DFT results

We ran HISS+SOC on ScTiIrNi(110) surface (F-43m, #216) (10.9 Å slab) and found that its near-Fermi-level density of states (DOS, window half-width ≈ 0.2 eV) is 0.475 states/eV per atom.

When CsThS2F(010) surface (P2_1/m, #11) (8.4 Å slab) is calculated with HSE12, the CBM depth below vacuum is 1.67 eV.

When PtPd8(001) surface (I4/mmm, #139) (3.9 Å slab) is calculated with PBEsol, the electron work function is 5.31 eV.

We ran HSE06 on Pt on the Ni site in Nb3Ni (Pm-3n, #223) (1 out of 8) and found that its substitution energy E_sub is -1.87 eV.

We ran SevenNet-l3i5 (machine-learned potential) on Ba2Sr2P2O(100) surface (I4/mmm, #139) (9.6 Å slab) and found that its surface energy per unit area is 0.50 J/m^2.

We ran vdW-DF2 on RuSn8 (P-62m, #189) and found that its V/N is 30.2 Å³ per atom.

We ran r²SCAN on a neutral Mg-on-Zn antisite in Mg2Cu3Zn (P63/mmc) (36-atom cell) and found that its avg. 1NN radial relaxation around the defect (+ outward, − inward) is 0.055 Å and its largest host-atom relaxation distance is 0.057 Å.

When RhPt4 (I4/m) is calculated with SevenNet-l3i5 (machine-learned potential), the V/N is 15.4 Å³ per atom.